Computed values

Compound	Space group	System	Functional	d(Ru–Ru) (most elongated Ru–Ru bond, shear strain γ = 0%) [angstrom]	d(Ru–Ru) (most elongated Ru–Ru bond, shear strain γ = 1.4%) [angstrom]	d(Ru–Ru) (most elongated Ru–Ru bond, shear strain γ = 3.5%) [angstrom]
cubic ruthenium	Fm-3m	under (001)[110] shear, all other stress components relaxed	r²SCAN	2.676	2.690	2.712